Formula & System & Method & Remark & Thermodynamic transition level ε(0/-2) relative to the valence band maximum of amorphous La$_2$O$_3$ [eV] \\
\hline
interstitial O near the interface of amorphous La2O3 on amorphous SiO2 & 5.3 Å into the amorphous La2O3 from interface 1, bonded to 3 La + 1 O at charge +2, bonded to 4 La at charge -2 & TASK & one site in one model; includes a wider rearrangement of the stack; the defect moves or rebonds away from this site; the same calculation in HSE06 missed its lab check & 0.69 \\